First-principles data

| Crystal | Case | Method | Remark | QCC C_Q for Zn-67 [MHz] |
|---|---|---|---|---|
| amorphous InGaZnO4 of low density (4.75 g/cm³) | Zn atom (bonded to 4 O; 3.29 Å from the defect) at an O vacancy holding two H (charge 0; as two H on metals; the missing O was bonded to 2 In, 1 Ga and 1 Zn; nearest metals Zn at 2.0 Å, Ga at 2.4 Å, In at 2.5 Å, In at 2.5 Å and Ga at 3.3 Å) | LAK on r2SCAN geometries | such values missed their lab check; a learned potential made the glass | 32.4 |